Calculated properties

At the DFT-r2SCAN level, trigonal LiCaRhCl6 [No. 163] (element: Li) shows an average Li binding energy of 4.55 eV per atom, an average voltage for full Li extraction of 4.55 V, a volume change upon lithium uptake relative to the lithium-free structure of 2.7 %, an energy of the fully Li-extracted structure relative to competing phases of 111 meV/atom and a mean Li extraction potential from full to zero Li content of 4.55 V.

According to r2SCAN+U, orthorhombic LiNi3O4 [No. 65] (element: Li) has an average Li binding energy of 3.44 eV per atom, an average voltage for full Li extraction of 3.44 V, a volume change upon lithium uptake relative to the lithium-free structure of 1.6 %, an energy of the fully Li-extracted structure relative to competing phases of -3 meV/atom and a mean Li extraction potential from full to zero Li content of 3.44 V.